crystal & symmetry & theory & ΔEf [eV atom⁻¹] \\
\hline
ordered CaPd2Si0.5Ge0.5P & Amm2 & SevenNet-0 (machine-learned potential) & -0.8 \\